First-principles data

Crystal, Symmetry, Case, Method, Result
Ta-W-Mo compound TaW₅Mo₄, No. 123, "(110) face, 6.7 Å thick film", rev-vdW-DF2, N(E) within ~0.2 eV of EF 0.997 states/eV per atom
Ca2AgIn8, P4/mmm, "neutral Ca vacancy, 33-atom cell", hybrid DFT (HSE06), N(E) within ~0.4 eV of EF 0.376 states/eV per atom
half-Heusler HfIrSb, F-43m, "Y substituting for Hf, 1 in 16", DFT (r2SCAN), calculated largest energy gap near the Fermi level 1.298 eV; calculated E_LUMO − E_HOMO 0.000 eV
Si₂Te₂I, No. 2, "substitutional P impurity at the Si site (P(Si)) (next to 1 Si and 3 Te), 1 in every 12 substituted", DD-r2SCANH, total spin magnetic moment of the cell 1 Bohr magnetons; largest single-site spin moment (m_max) 0.338 Bohr magnetons